Formula, Space group, Case, Theory, Remark, Result
TaWS4, No. 187, -2% (0001) biaxial strain, PBE+D3(BJ), -, DOS within ~0.2 eV of E_F 0.383 states/eV per atom; elastic strain energy 13.61 meV atom⁻¹; mean in-plane stress σ_∥ (positive = tensile) -6.064 GPa
PdNiGaAg, No. 8, -, PW91, -, DOS within ~0.2 eV of E_F 0.503 states/eV per atom; average v_F 5.189 10⁵ m/s
FeCoNi, No. 156, -, DFT (LDA), -, DOS within ~0.2 eV of E_F 1.510 states/eV per atom; average v_F 2.266 10⁵ m/s; spin polarization near the Fermi level -30.73 %; maximum site-projected spin moment 2.005 Bohr magnetons
Pt5Co4Pd, No. 83, -, DFT (r2SCAN), -, DOS within ~0.2 eV of E_F 0.962 states/eV per atom; spin polarization near the Fermi level -67.74 %; maximum site-projected spin moment 2.199 Bohr magnetons
BeCo, No. 221, -, PW91, -, DOS within ~0.2 eV of E_F 0.929 states/eV per atom; average v_F 3.585 10⁵ m/s; maximum site-projected spin moment 0.309 Bohr magnetons
alpha-Zr, -, -, rev-vdW-DF2, -, DOS within ~0.2 eV of E_F 1.137 states/eV per atom; average v_F 3.159 10⁵ m/s
NbTa3, P2/m, -, DFT (LDA), -, DOS within ~0.2 eV of E_F 1.343 states/eV per atom; average v_F 4.447 10⁵ m/s
Eu2InAl3, No. 166, -, DFT (PBEsol), doubtful, DOS within ~0.2 eV of E_F 1.254 states/eV per atom; spin polarization near the Fermi level 63.06 %
InSbTe3, Immm, at 2 GPa, DFT (PBE), doubtful, DOS within ~0.2 eV of E_F 0.377 states/eV per atom
CoCu, P-6m2, -, DFT (PBE), -, DOS within ~0.2 eV of E_F 0.981 states/eV per atom; average v_F 3.255 10⁵ m/s; spin polarization near the Fermi level -65.86 %; maximum site-projected spin moment 1.562 Bohr magnetons
B2 LuIr, Pm-3m, -, BLYP, "doubtful: the k-mesh, or the interpolation on it, may be too coarse", DOS within ~0.2 eV of E_F 0.231 states/eV per atom; average v_F 2.268 10⁵ m/s
full-Heusler TiFe2Sn, -, -1.5% (001) biaxial strain, DFT (LDA), doubtful, DOS within ~0.2 eV of E_F 0.175 states/eV per atom
YSc, P-6m2, -2.4% biaxial strain in the (0001) plane, SCAN, -, DOS within ~0.2 eV of E_F 1.958 states/eV per atom; average v_F 2.311 10⁵ m/s; elastic strain energy 12.17 meV atom⁻¹; mean in-plane stress σ_∥ (positive = tensile) -2.827 GPa
CuCd4As3, No. 187, at a pressure of 1 GPa, DFT (PBE), -, DOS within ~0.2 eV of E_F 0.329 states/eV per atom
VMoN2, P-3m1, +1.2% biaxial strain in the (0001) plane, DFT (PBEsol), -, DOS within ~0.2 eV of E_F 0.477 states/eV per atom; average v_F 4.825 10⁵ m/s; elastic strain energy 5.767 meV atom⁻¹; mean in-plane stress σ_∥ (positive = tensile) 8.440 GPa
ZrTiSi2, Pmmm, -, PW91+SOC, -, DOS within ~0.2 eV of E_F 0.533 states/eV per atom; average v_F 4.343 10⁵ m/s
FeI2, -, sheet, DFT (PBEsol), -, DOS within ~0.2 eV of E_F 1.009 states/eV per atom; spin polarization near the Fermi level -98.06 %; average in-plane Young's modulus of the sheet 36.90 N/m; maximum site-projected spin moment 3.279 Bohr magnetons
MnFeAl2Sn2, P-4m2, -, DFT (PBEsol), -, DOS within ~0.2 eV of E_F 0.741 states/eV per atom; spin polarization near the Fermi level -54.08 %; maximum site-projected spin moment 1.933 Bohr magnetons
InAlPSb, No. 156, -2% (11-20) biaxial strain, DFT (r2SCAN), -, DOS within ~0.2 eV of E_F 0.041 states/eV per atom
ZrSnS4, No. 65, -, DFT (PBE), -, DOS within ~0.2 eV of E_F 0.076 states/eV per atom
BaPd2PSb, P4mm, "+2% biaxial strain in the (001) plane, other dimensions held", DFT (PBE), -, DOS within ~0.2 eV of E_F 0.292 states/eV per atom; elastic strain energy 8.358 meV atom⁻¹; mean in-plane stress σ_∥ (positive = tensile) 2.757 GPa
YbReMnSb2, No. 156, -0.75% uniaxial deformation along [0001], DFT (PBE), 4f moments left out, DOS within ~0.2 eV of E_F 0.514 states/eV per atom; spin polarization near the Fermi level 47.48 %; maximum site-projected spin moment 2.648 Bohr magnetons; elastic strain energy 0.269 meV atom⁻¹; uniaxial stress σ (positive in tension) -0.309 GPa
Hf4TiCN4, No. 160, -, TPSS, -, DOS within ~0.2 eV of E_F 0.326 states/eV per atom
Au3CdSn, No. 156, -, DFT (PBE), -, DOS within ~0.2 eV of E_F 0.288 states/eV per atom